Relaxed structures from a DFT study of N on P's site at the In core of the 30° Shockley partial in InP (F-43m)

They can include metastable forms and reference structures, such as a clean host or a free molecule. Learned potentials proposed many of the starting structures, and made any amorphous part.

The defect in the dipole's cell (In288NP287, charge -2), relaxed in r2SCAN:
576
Lattice="22.3452 -20.4671 0.9988 21.172 20.4671 -0.9253 0 0 16.707" pbc="T T T"
P 13.003 9.807 -0.409
In 27.551 7.216 -0.253
P 27.516 9.772 -0.256
In 29.914 10.634 -0.342
In 15.425 10.669 -0.286
P 15.448 13.241 -0.276
P 17.894 6.394 -0.226
P 25.145 6.372 -0.193
In 20.314 7.228 -0.19
P 20.285 9.784 -0.205
In 22.699 10.627 -0.201
P 22.701 13.184 -0.161
In 25.107 14.034 -0.197
In 17.884 14.051 -0.178
In 25.221 3.816 -0.131
P 17.966 16.607 -0.08
P 25.133 16.589 -0.113
In 20.386 17.476 -0.06
In 15.86 0.443 0.037
In 22.947 0.413 0.026
P 13.523 -0.481 0.141
In 28.003 -2.978 0.237
In 13.551 -3.036 0.294
P 30.527 -7.224 0.392
P 32.972 -3.741 0.375
In 11.181 -6.571 0.484
In 32.946 -6.315 0.489
P 11.229 -4.055 0.495
P 8.742 -7.291 0.62
In 6.35 -3.009 0.74
In 35.403 -2.91 0.86
P 6.392 -0.446 0.875
In 4.058 0.467 0.994
P 35.592 -0.371 1.15
P 42.905 -0.429 1.077
In 40.491 0.427 1.118
P 4.403 3.002 1.243
In 6.857 3.832 1.306
P 6.92 6.391 1.418
In 35.928 3.84 1.468
P 35.971 6.403 1.542
P 9.975 -0.64 1.64
In 9.359 7.21 1.616
P 11.891 2.925 1.718
P 33.516 3.112 1.688
In 31.153 7.268 1.696
P 31.136 9.817 1.728
In 11.793 10.679 1.666
In 14.301 3.831 1.847
P 14.242 6.391 1.762
P 28.766 6.38 1.827
In 16.664 7.244 1.848
P 16.645 9.807 1.814
In 26.315 10.624 1.84
In 28.833 3.819 1.888
P 21.526 6.377 1.906
In 23.938 7.222 1.896
P 23.906 9.778 1.885
In 19.07 10.638 1.879
P 19.087 13.197 1.914
P 26.308 13.18 1.877
In 21.502 14.048 1.933
P 31.251 -0.462 1.992
P 19.186 2.979 1.958
P 26.432 2.967 1.959
In 21.599 3.822 1.973
P 21.564 16.607 2.026
In 23.975 17.47 2
P 24.186 -0.442 2.111
In 12.245 0.413 2.144
In 19.352 0.429 2.137
In 26.591 0.413 2.072
In 21.919 -16.626 2.239
P 16.952 -0.427 2.186
P 19.508 -17.486 2.279
P 21.998 -14.067 2.33
In 24.415 -13.215 2.337
In 21.997 -6.395 2.338
P 21.932 -3.838 2.263
In 17.105 -2.981 2.299
In 24.346 -2.994 2.271
In 33.506 0.637 2.305
In 17.195 -13.207 2.387
P 17.202 -10.651 2.421
P 24.442 -10.655 2.369
In 19.609 -9.8 2.372
In 26.864 -9.809 2.415
P 19.585 -7.243 2.356
P 26.854 -7.25 2.385
In 14.756 -6.409 2.446
P 14.713 -3.852 2.407
P 29.23 -3.841 2.36
In 31.651 -2.958 2.401
In 29.277 -6.397 2.461
In 9.967 -3.104 2.481
P 31.725 -10.68 2.561
In 12.378 -9.825 2.568
P 12.361 -7.275 2.609
P 34.16 -7.213 2.603
In 7.538 -6.441 2.718
In 36.592 -6.387 2.823
P 7.563 -3.89 2.779
In 7.823 0.426 2.809
P 36.649 -3.828 2.922
In 39.097 -3.008 3.011
P 2.95 -0.436 3.093
In 0.554 0.434 3.139
P 39.348 -0.459 3.214
In 36.957 0.379 3.263
P 8.131 2.928 3.378
P 37.088 2.955 3.548
In 10.59 3.726 3.748
P 10.582 6.313 3.727
In 34.783 7.245 3.651
In 32.382 3.977 3.803
P 32.349 6.505 3.793
In 12.998 7.219 3.835
P 13.003 9.794 3.774
In 29.932 10.645 3.831
In 27.562 7.231 3.918
P 27.528 9.787 3.919
In 15.428 10.647 3.902
P 15.45 13.211 3.926
P 15.527 2.975 3.973
P 30.037 2.964 3.967
In 17.952 3.826 4.03
In 25.224 3.819 4.041
P 17.884 6.387 3.952
P 25.156 6.376 3.981
In 20.306 7.225 3.988
P 20.284 9.785 3.969
In 22.699 10.635 3.975
P 22.712 13.195 4.012
In 17.876 14.045 4.007
In 25.123 14.051 3.978
In 30.124 0.385 4.123
P 22.821 2.969 4.067
P 17.938 16.603 4.107
P 25.189 16.613 4.06
In 20.358 17.466 4.123
P 27.734 -0.453 4.206
P 20.59 -0.437 4.211
In 15.662 0.428 4.237
In 22.986 0.417 4.194
P 23.115 -17.477 4.327
In 25.539 -16.616 4.336
In 20.723 -2.989 4.347
In 18.306 -16.634 4.381
P 25.623 -14.058 4.43
In 20.792 -13.214 4.424
P 23.208 -7.245 4.435
In 18.38 -6.398 4.448
P 18.321 -3.843 4.38
P 25.565 -3.847 4.38
In 27.986 -2.996 4.424
P 13.224 -0.437 4.368
P 18.385 -14.071 4.465
In 28.05 -13.21 4.498
P 20.811 -10.653 4.459
P 28.088 -10.647 4.515
In 16.004 -9.808 4.522
In 23.226 -9.803 4.455
P 15.979 -7.256 4.517
In 25.628 -6.403 4.462
In 13.48 -2.987 4.474
P 13.607 -10.674 4.616
In 30.517 -9.793 4.629
P 30.531 -7.22 4.569
P 32.988 -3.726 4.55
In 11.118 -6.365 4.672
In 32.951 -6.309 4.664
P 11.063 -3.774 4.69
P 8.738 -7.268 4.796
In 6.433 -3.001 4.909
In 35.453 -2.96 5.027
P 6.722 -0.44 5
In 4.272 0.426 5.134
In 33.603 0.64 5.11
P 42.867 -0.442 5.281
P 35.861 -0.461 5.447
In 40.476 0.429 5.352
P 4.433 2.982 5.409
In 6.876 3.816 5.461
P 6.929 6.38 5.582
In 35.953 3.879 5.667
P 35.981 6.429 5.735
In 9.363 7.21 5.785
In 11.792 10.683 5.842
P 11.841 2.887 5.925
P 33.566 3.088 5.858
P 14.229 6.368 5.948
In 31.149 7.283 5.905
P 31.135 9.827 5.913
In 14.271 3.8 6.037
In 28.82 3.828 6.035
P 28.762 6.387 6.003
In 16.653 7.23 6.03
P 16.642 9.795 6.004
In 26.313 10.617 6.016
P 19.193 2.978 6.13
P 26.424 2.967 6.137
In 21.606 3.82 6.148
P 21.529 6.376 6.079
In 23.941 7.218 6.068
P 23.904 9.775 6.058
In 19.068 10.631 6.056
P 19.09 13.191 6.091
P 26.301 13.172 6.057
In 21.505 14.047 6.106
P 31.482 -0.379 6.193
P 21.569 16.606 6.192
In 23.98 17.479 6.158
P 16.973 -0.436 6.284
P 24.159 -0.446 6.31
In 19.368 0.427 6.273
In 26.551 0.414 6.286
In 21.91 -16.62 6.423
P 19.499 -17.481 6.465
P 21.996 -14.06 6.508
In 24.411 -13.202 6.516
P 24.445 -10.643 6.546
P 19.584 -7.24 6.542
In 21.996 -6.395 6.521
P 14.713 -3.863 6.534
P 21.928 -3.84 6.451
P 29.262 -3.813 6.534
In 17.104 -2.989 6.455
In 24.342 -2.996 6.455
In 17.208 -13.198 6.57
P 17.205 -10.643 6.608
In 19.612 -9.797 6.554
In 26.869 -9.797 6.596
P 26.867 -7.235 6.561
In 14.761 -6.418 6.604
In 29.292 -6.376 6.638
In 31.686 -2.905 6.58
In 12.096 0.399 6.562
P 31.726 -10.68 6.735
In 12.384 -9.842 6.701
P 12.365 -7.29 6.697
P 34.157 -7.21 6.782
In 7.532 -6.459 6.905
In 9.928 -3.099 6.915
In 36.592 -6.395 7.02
P 7.531 -3.911 6.997
P 36.641 -3.838 7.133
In 39.082 -2.998 7.206
P 2.981 -0.425 7.192
In 7.677 0.448 7.229
In 0.579 0.434 7.282
P 39.315 -0.447 7.451
In 36.927 0.439 7.6
P 8.086 2.967 7.577
P 9.928 -0.63 7.745
P 37.094 2.995 7.758
In 34.773 7.257 7.844
In 10.56 3.749 7.94
P 10.573 6.331 7.906
In 32.377 3.879 7.96
P 32.363 6.435 7.966
In 12.994 7.23 8.012
P 13.003 9.806 7.953
In 29.916 10.629 8.015
P 15.557 2.977 8.146
P 30.004 3.001 8.135
P 17.893 6.394 8.128
In 27.554 7.214 8.101
P 20.285 9.784 8.146
P 27.517 9.77 8.098
In 22.698 10.627 8.15
In 15.427 10.66 8.087
P 15.452 13.228 8.126
In 30.201 0.457 8.233
P 22.818 2.966 8.249
In 17.969 3.84 8.201
In 25.225 3.815 8.225
P 25.147 6.371 8.161
In 20.314 7.228 8.162
P 22.7 13.184 8.188
In 17.885 14.047 8.183
In 25.106 14.033 8.154
P 25.132 16.589 8.237
P 17.964 16.603 8.277
In 20.384 17.473 8.299
P 20.545 -0.431 8.398
P 27.806 -0.433 8.357
In 15.858 0.443 8.39
In 22.953 0.413 8.388
P 23.123 -17.476 8.499
In 25.549 -16.616 8.497
In 20.705 -2.985 8.526
P 13.52 -0.482 8.494
In 18.321 -16.626 8.578
P 25.627 -14.058 8.597
In 20.798 -13.209 8.607
P 20.819 -10.65 8.638
In 23.233 -9.798 8.635
P 23.219 -7.24 8.612
In 18.365 -6.393 8.627
In 25.638 -6.393 8.639
P 18.298 -3.835 8.56
P 25.583 -3.836 8.555
In 13.55 -3.036 8.646
In 28.006 -2.979 8.595
P 18.392 -14.065 8.65
In 28.058 -13.22 8.666
P 28.091 -10.653 8.69
In 15.988 -9.804 8.703
P 15.958 -7.247 8.699
P 30.531 -7.219 8.747
P 32.975 -3.726 8.736
P 13.581 -10.649 8.8
In 30.518 -9.793 8.805
In 11.181 -6.572 8.835
In 32.949 -6.305 8.843
P 11.227 -4.056 8.847
P 8.743 -7.295 8.974
In 6.349 -3.008 9.091
In 35.422 -2.93 9.218
P 6.389 -0.445 9.226
In 4.056 0.469 9.344
P 42.922 -0.434 9.464
In 40.513 0.422 9.544
P 4.402 3.005 9.594
P 35.685 -0.415 9.673
In 6.858 3.836 9.658
P 6.922 6.396 9.772
In 35.938 3.84 9.893
P 35.976 6.401 9.916
P 9.972 -0.64 9.994
In 9.361 7.219 9.97
In 11.796 10.701 10.023
P 11.891 2.924 10.071
P 33.527 3.097 10.057
P 14.242 6.39 10.118
In 31.159 7.26 10.066
P 31.138 9.811 10.087
In 14.301 3.83 10.2
P 28.767 6.381 10.185
In 16.666 7.239 10.206
In 23.938 7.222 10.248
P 16.65 9.8 10.18
P 23.906 9.778 10.236
In 19.074 10.634 10.234
In 26.314 10.624 10.192
P 26.308 13.18 10.228
P 19.186 2.978 10.311
P 26.436 2.967 10.318
In 21.599 3.822 10.325
In 28.836 3.821 10.252
P 21.526 6.377 10.258
P 19.093 13.192 10.271
In 21.508 14.043 10.287
P 31.291 -0.434 10.365
In 26.607 0.414 10.447
P 21.571 16.6 10.378
In 23.98 17.468 10.353
P 16.95 -0.428 10.539
P 24.199 -0.438 10.473
In 12.243 0.413 10.497
In 19.35 0.428 10.49
In 21.922 -16.625 10.604
P 21.934 -3.837 10.618
In 24.348 -2.991 10.627
P 19.512 -17.487 10.654
P 22.001 -14.065 10.687
In 24.418 -13.211 10.693
P 24.446 -10.65 10.724
In 19.61 -9.799 10.728
P 19.586 -7.242 10.711
P 26.864 -7.241 10.739
In 21.998 -6.393 10.693
P 29.248 -3.825 10.715
In 17.104 -2.981 10.652
In 33.562 0.625 10.659
In 17.199 -13.207 10.751
P 17.203 -10.651 10.779
In 26.869 -9.801 10.77
In 14.755 -6.41 10.799
In 29.288 -6.382 10.818
P 14.711 -3.853 10.76
In 9.965 -3.105 10.833
In 31.674 -2.934 10.78
P 31.731 -10.668 10.915
In 12.378 -9.826 10.915
P 12.36 -7.276 10.96
P 34.167 -7.185 10.962
In 7.537 -6.441 11.069
P 7.561 -3.89 11.13
In 36.589 -6.332 11.21
In 7.822 0.429 11.16
P 36.637 -3.758 11.338
In 39.103 -3.008 11.37
P 2.971 -0.439 11.452
In 0.582 0.435 11.508
P 39.303 -0.459 11.627
P 8.132 2.931 11.729
In 36.876 0.299 11.909
P 37.076 2.909 11.971
In 34.774 7.261 12.007
In 10.591 3.73 12.101
P 10.584 6.317 12.079
P 13.005 9.802 12.126
In 32.402 3.937 12.191
P 32.357 6.474 12.158
In 12.999 7.225 12.188
In 29.93 10.648 12.183
P 15.527 2.974 12.326
P 30.042 2.967 12.332
P 17.886 6.381 12.307
P 25.153 6.378 12.334
In 20.307 7.223 12.342
In 27.558 7.234 12.273
P 20.288 9.782 12.323
P 27.527 9.789 12.272
In 22.702 10.632 12.328
In 15.427 10.659 12.258
P 15.455 13.226 12.286
In 25.126 14.049 12.331
P 22.819 2.97 12.421
In 17.953 3.822 12.383
In 25.222 3.821 12.395
P 22.717 13.192 12.366
In 17.886 14.044 12.363
P 25.193 16.611 12.414
In 22.984 0.418 12.546
In 30.189 0.395 12.519
P 17.951 16.597 12.461
In 20.37 17.457 12.476
P 20.588 -0.436 12.564
P 27.784 -0.441 12.573
In 15.659 0.427 12.59
P 23.127 -17.475 12.685
In 25.548 -16.61 12.69
P 18.321 -3.842 12.733
P 25.573 -3.841 12.734
In 20.723 -2.989 12.701
P 13.222 -0.437 12.721
In 18.295 -16.66 12.76
P 18.38 -14.089 12.827
P 25.63 -14.051 12.785
In 20.787 -13.221 12.78
P 20.811 -10.657 12.814
In 23.226 -9.803 12.808
P 23.212 -7.244 12.788
In 18.38 -6.397 12.801
In 25.632 -6.399 12.815
In 13.479 -2.987 12.827
In 27.995 -2.988 12.777
In 28.057 -13.198 12.852
P 28.101 -10.632 12.869
In 16.003 -9.806 12.876
P 15.978 -7.254 12.87
P 30.562 -7.183 12.921
P 33.065 -3.629 12.911
P 13.603 -10.663 12.97
In 30.531 -9.764 12.982
In 11.117 -6.364 13.022
In 32.984 -6.23 13.016
P 11.062 -3.773 13.042
P 8.736 -7.265 13.148
In 6.436 -3.001 13.261
In 35.514 -2.621 13.421
P 6.734 -0.441 13.354
In 4.289 0.429 13.489
In 33.828 0.532 13.466
P 42.888 -0.451 13.64
In 40.502 0.412 13.714
N 35.833 -0.427 13.752
P 4.441 2.984 13.762
In 6.882 3.82 13.813
P 6.934 6.385 13.934
In 35.947 3.933 14.042
P 35.975 6.467 14.093
In 9.366 7.22 14.136
P 33.606 3.013 14.225
In 11.797 10.701 14.19
P 11.842 2.888 14.278
P 14.229 6.368 14.298
In 31.146 7.284 14.252
P 31.132 9.828 14.264
In 14.272 3.8 14.39
In 28.816 3.831 14.392
P 21.528 6.376 14.434
P 28.759 6.39 14.356
In 16.654 7.228 14.381
In 23.94 7.22 14.422
P 16.646 9.792 14.351
P 23.904 9.775 14.413
In 19.071 10.629 14.41
In 26.313 10.618 14.37
P 19.097 13.187 14.446
P 26.302 13.173 14.412
P 19.192 2.978 14.484
P 26.42 2.969 14.489
In 21.604 3.821 14.5
In 21.511 14.043 14.461
P 21.577 16.601 14.548
In 23.986 17.476 14.511
P 16.97 -0.436 14.636
P 31.594 -0.361 14.568
In 19.365 0.427 14.625
In 26.552 0.414 14.631
P 24.16 -0.445 14.658
P 19.517 -17.496 14.825
In 21.92 -16.618 14.779
P 21.929 -3.839 14.803
In 17.103 -2.988 14.808
In 24.343 -2.995 14.807
P 21.998 -14.06 14.863
In 17.212 -13.192 14.925
In 24.413 -13.2 14.87
P 24.447 -10.641 14.899
In 19.614 -9.795 14.908
In 26.872 -9.793 14.947
P 19.585 -7.239 14.895
P 26.873 -7.231 14.914
In 21.997 -6.394 14.873
P 14.712 -3.861 14.887
P 29.27 -3.806 14.886
In 31.69 -2.894 14.926
In 12.1 0.401 14.917
P 17.206 -10.638 14.962
P 12.362 -7.282 15.05
In 14.761 -6.415 14.957
In 29.3 -6.37 14.988
P 31.732 -10.669 15.086
In 12.378 -9.832 15.053
P 34.161 -7.186 15.127
In 7.531 -6.456 15.259
In 36.576 -6.319 15.339
In 9.93 -3.1 15.27
P 7.531 -3.909 15.352
P 36.637 -3.74 15.46
P 2.999 -0.428 15.544
In 39.102 -2.984 15.555
In 36.746 0.33 15.625
In 0.602 0.434 15.63
In 7.681 0.449 15.586
P 39.217 -0.431 15.747
P 8.087 2.968 15.931
P 9.931 -0.63 16.099
P 37.073 2.909 16.063
In 34.758 7.281 16.197
In 10.561 3.75 16.294
In 32.382 3.869 16.288
P 10.574 6.332 16.257
P 32.358 6.43 16.307
In 12.995 7.231 16.362
P 15.557 2.978 16.499
P 30.006 2.995 16.482
In 30.211 0.448 16.561
P 22.814 2.967 16.601
In 17.969 3.84 16.555
P 20.541 -0.432 16.749
P 27.807 -0.432 16.697
P 23.134 -17.477 16.851
In 18.288 -16.656 16.912
In 25.556 -16.616 16.85
P 25.629 -14.058 16.95
P 18.298 -3.834 16.912
P 25.582 -3.837 16.907
In 20.705 -2.985 16.878
P 18.382 -14.086 16.999
In 20.787 -13.22 16.958
In 28.059 -13.221 17.018
P 20.815 -10.657 16.99
P 28.091 -10.655 17.042
In 23.229 -9.803 16.987
P 23.217 -7.243 16.964
In 18.365 -6.392 16.98
In 25.637 -6.395 16.99
In 15.987 -9.8 17.055
P 15.958 -7.243 17.051
P 13.575 -10.631 17.153
In 30.517 -9.797 17.157
